Experiment gives Li (phase not stated) a work function of 2.9 eV (relatively uncertain value, field emission).
Task: estimate the RPBE result for the (0001) surface of hcp Li (P63/mmc) (7.6 Å film).
Answer: electron work function 2.8 eV